Calculated properties

According to DFT (r2SCAN), Tl6SiGeF14 (Cmmm) (remark: doubtful) has a harmonic mean of the directional hole effective masses of 1.244 mₑ.

At the DFT (PBE) level, YScIn2N4 (Cm) (+1.5% shear strain between [001] and [010]) (remark: doubtful) shows a harmonic mean of the directional hole effective masses of 0.595 mₑ.

According to revPBE, ordered W$_{0.5}$Mo$_{0.5}$Te$_{2}$ (P$\bar{6}$m2) (remark: doubtful) has a harmonic mean of the directional hole effective masses of 0.544 mₑ.

At the DFT (PBEsol) level, ordered Na$_{0.5}$Li$_{0.5}$H (P4/mmm) shows a harmonic mean of the directional hole effective masses of 0.673 mₑ, a G$_{VRH}$ of 27.73 GPa, a modulus of elasticity (Hill average) of 63.58 GPa, a stiffness matrix element C11 of 67.30 GPa and a stiffness matrix element C12 of 9.16 GPa.

According to DFT (PBEsol), ordered In$_{0.125}$Ga$_{0.625}$Al$_{0.25}$N (I$\bar{4}$m2) has a harmonic mean of the directional hole effective masses of 0.437 mₑ.

According to DFT (PBEsol), Cd3Zn3S5Se (P3m1) (+1% uniaxial strain along [11-20]) has a harmonic mean of the directional hole effective masses of 0.335 mₑ, an energy difference ΔE with respect to the unstrained lattice of 0.372 meV per atom and a uniaxial stress (tension positive) of 0.625 GPa.

At the DFT (LDA) level, wurtzite AlSb (P63mc) (+2.25% biaxial strain in the (0001) plane) shows a harmonic mean of the directional hole effective masses of 0.167 mₑ, an energy difference ΔE with respect to the unstrained lattice of 10.66 meV per atom and a ⟨σ$_{∥}$⟩ (tension positive) of 2.597 GPa. As measured, unstrained AlSb (F-43m) has a hole mass of 0.4 m_e (mean value).

According to GLLB-SC, alpha-NaAlO$_{2}$ (-2.4% isotropic strain within the (0001) plane) (remark: doubtful) has a harmonic mean of the directional hole effective masses of 1.181 mₑ.

According to RPBE, LaBiSc2O6 (R32) has a harmonic mean of the directional hole effective masses of 3.759 mₑ.

According to rSCAN, rutile HfO2 (P42/mnm) (+1.6% biaxial strain in the (001) plane, other dimensions held) has a harmonic mean of the directional hole effective masses of 2.029 mₑ.

According to DFT (PBEsol), magnesium zinc oxide (Mg$_{2}$ZnO$_{3}$) (P$\bar{3}$m1) (+1% isotropic strain within the (0001) plane) (remark: doubtful) has a harmonic mean of the directional hole effective masses of 1.994 mₑ.

At the DFT (PBE) level, ordered Sn$_{0.0625}$Ge$_{0.0625}$Si$_{0.875}$ (P$\bar{4}$2m) shows a harmonic mean of the directional hole effective masses of 0.210 mₑ.

According to optB88-vdW, CdZn5S3Se3 (P3m1) (+1.5% shear strain between [1-100] and [11-20]) has a harmonic mean of the directional hole effective masses of 0.316 mₑ.

According to RPBE, GeZr$_{2}$O$_{6}$ (C2) (remark: doubtful) has a harmonic mean of the directional hole effective masses of 3.402 mₑ.

According to rVV10, tin beryllium sulfide (SnBeS$_{2}$) (P$\bar{6}$m2) (remark: doubtful) has a harmonic mean of the directional hole effective masses of 1.237 mₑ.

According to DFT (PBE), H$_{3}$AlO$_{3}$ (P2$_{1}$2$_{1}$2$_{1}$) (-1% isotropic strain within the (001) plane) (remark: doubtful) has a harmonic mean of the directional hole effective masses of 2.295 mₑ.